First-principles data

La5P4S [#12], Se_P center (site 1 of 2), 1 out of 12 / DFT (r2SCAN) / density of states within about 0.4 eV of the Fermi level 0.274 states/eV per atom
B2 IrAl, Co_Al center, 1 out of 16 / DFT (r2SCAN) / density of states within about 0.4 eV of the Fermi level 0.200 states/eV per atom / spin polarisation near the Fermi level -0.71 % / net spin moment of the cell 2.957 μB / largest spin moment on one atom 2.126 μB
KHfTe2 [R3m] / HISS / density of states within about 0.4 eV of the Fermi level 0.381 states/eV per atom
Ni2Cu2Al3 [R3m] / OFR2 / density of states within about 0.4 eV of the Fermi level 0.555 states/eV per atom
Ca2NbPt3Ge4 [#115], Pt_Ge (q = 0) center (site 2 of 3), simulation box of 30 atoms / optB88-vdW / density of states within about 0.4 eV of the Fermi level 0.520 states/eV per atom
Hf3TiC3N [#38] / DFT (PBEsol) / density of states within about 0.4 eV of the Fermi level 0.205 states/eV per atom
Sc2ZrGaN [P4/mmm] / r2SCAN+SOC / density of states within about 0.4 eV of the Fermi level 0.491 states/eV per atom
PtPd3Ga4 [R3] / DFT-LDA / density of states within about 0.4 eV of the Fermi level 0.265 states/eV per atom
La2Ni2GeAs [#38] / vdW-DF / density of states within about 0.4 eV of the Fermi level 0.723 states/eV per atom
Nb2MoZn [#123], Cu_Zn center, 10% Cu doping / DFT (r2SCAN) / density of states within about 0.4 eV of the Fermi level 0.543 states/eV per atom
B1 ScS, Co_Sc center, 1 out of 16 / DFT (PBEsol) / density of states within about 0.4 eV of the Fermi level 0.490 states/eV per atom
Ga6N2PAs3 [P1], C substituting for N (site 2 of 2), 1 in 4 / hybrid DFT (HSE06) / density of states within about 0.4 eV of the Fermi level 0.099 states/eV per atom
Sc2SbSe [#187] / TASK / density of states within about 0.4 eV of the Fermi level 0.416 states/eV per atom
Ba2SmCu3O6 [#123], N_O center (5-fold site), 1 out of 24 / DFT (PBEsol) / density of states within about 0.4 eV of the Fermi level 0.750 states/eV per atom / spin polarisation near the Fermi level 50.14 % / net spin moment of the cell 20.64 μB / largest spin moment on one atom 4.965 μB
C14 NbCo2, Ir_Co center (site 1 of 2), 1 out of 24 / DFT (PBEsol) / density of states within about 0.4 eV of the Fermi level 1.452 states/eV per atom / spin polarisation near the Fermi level -3.78 % / net spin moment of the cell 4.679 μB / largest spin moment on one atom 0.512 μB
Ga8Al4AsPSb10 [Cm] / DFT (r2SCAN) / density of states within about 0.4 eV of the Fermi level 0.050 states/eV per atom / energy of mixing from Ga4Al2AsSb5 and Ga4Al2PSb5 in the P3m1 structure -0.347 meV/atom
TiCoPdGa [I-4m2], Pb substituting for Ga, 1 in 8 / DFT (r2SCAN) / density of states within about 0.4 eV of the Fermi level 0.645 states/eV per atom
Sc4Ga2CN [#164], Ga_Sc (q = 0) center (next to 3 C), simulation box of 32 atoms / hybrid DFT (HSE06) / density of states within about 0.4 eV of the Fermi level 0.306 states/eV per atom
Pd5Al3 [Pbam], Cd substituting for Pd (next to 6 Al and 7 Pd), 10% Cd / r2SCAN-L / density of states within about 0.4 eV of the Fermi level 0.353 states/eV per atom
MgRh2In [#123], V_Mg (q = 0) center, simulation box of 32 atoms / optB88-vdW / density of states within about 0.4 eV of the Fermi level 0.489 states/eV per atom
La2Au2Ga [#127], Sr_La center, 1 out of 12 / optPBE-vdW / density of states within about 0.4 eV of the Fermi level 0.741 states/eV per atom
IrPt2Ni9 [P4/mmm], Au substituting for Ir, 1 in 4 / DFT (r2SCAN) / density of states within about 0.4 eV of the Fermi level 1.117 states/eV per atom / spin polarisation near the Fermi level -66.49 % / largest spin moment on one atom 0.992 μB
B2 NiMn [Pm-3m], Si substituting for Ni, 1 in 16 / DFT (r2SCAN) / density of states within about 0.4 eV of the Fermi level 0.507 states/eV per atom / spin polarisation near the Fermi level -38.97 % / net spin moment of the cell 75.01 μB / largest spin moment on one atom 3.871 μB
CaLa3In12 [P4/mmm] / SOGGA11 / density of states within about 0.4 eV of the Fermi level 0.475 states/eV per atom